Experimentally, Na3Hg (phase not stated) has a formation enthalpy of -11 kcal/mol (298 K). r²SCAN gives Na3Hg (space group Fm-3m) a formation energy from the elements of -0.13 eV atom⁻¹.
r²SCAN+U+rVV10 predicts that KCo2O3 (space group P21) has a total magnetic moment per atom of 0.00 μ_B/atom.
HSE gives KP2O5F (space group P1) a calculated minimum direct band gap of 7.01 eV.
GGA-PBE predicts that MgIr (space group Pm-3m) has a mass density of 11.86 g/cm3, an atomization energy per atom of 4.65 eV atom⁻¹ and a density of states at the Fermi level of 0.89 per eV per atom.
r²SCANh gives KTaO3 (space group Pm-3m) a total magnetic moment per atom of 0.00 μ_B/atom.
r²SCAN gives LiZr2Tl (space group P4/mmm) a formation energy from the elements of -0.05 eV atom⁻¹.
r²SCAN gives ScRu4Si3 (space group I4/mmm) a V/N of 13.1 Å³ per atom.
r²SCAN+U gives Ba3Mo2O6 (space group I4/mmm) a calculated electronic band gap of 0.00 eV.
r²SCAN+rVV10 gives Sr2NH (space group R-3m) a total magnetic moment per atom of 0.00 μ_B/atom.
r²SCAN predicts that Li3CuB2 (space group P3m1) has a mass density of 2.37 g/cm3, an atomization energy per atom of 3.53 eV atom⁻¹ and a density of states at the Fermi level of 0.22 per eV per atom.
When LiBeAs (ZrSiS type, P4/nmm) is measured, the density is 3.41 g/cm³ (single crystal). r²SCAN predicts that LiBeAs (space group R-3m) has a mass density of 3.39 g/cm3 and an atomization energy per atom of 3.29 eV atom⁻¹.
r²SCAN gives EuPdP (space group P63/mmc) a V/N of 20.6 Å³ per atom.
r²SCAN+D4 predicts that SiH2Se (space group P21/c) has a formation energy from the elements of -0.19 eV atom⁻¹.
r²SCAN+rVV10 predicts that Cd13Sb10 (space group P1) has a mass density of 6.86 g/cm3, a formation energy ΔE_cp relative to the most competing phases of 24 meV/atom and an atomization energy per atom of 2.01 eV atom⁻¹.
r²SCAN predicts that Li6CoCl8 (space group Fm-3m) has a total magnetic moment per atom of 0.00 μ_B/atom.
r²SCAN predicts that CeAuSn (space group F-43m) has a bulk elastic modulus of 76 GPa.